C dangling bond (backed by three Si, a C adatom over a second-layer C) near the interface of SiO2 on the polar faces of 4H-SiC (model 2), 0.4 Å into the a-SiO2 from interface 1, (0001) Si face of 4H-SiC in contact with SiO2 | r2SCAN (remark: one site in one model; the same calculation in HSE06 missed its lab check) | thermodynamic charge-state transition energy (+1/0) measured from the valence band top of 4H-SiC: 2.05 eV